First-principles data

At the TM level, ScPt<sub>2</sub>Al (space group P6<sub>3</sub>/mmc) shows a density of states within about 0.2 eV of the Fermi level of 0.618 states/eV per atom.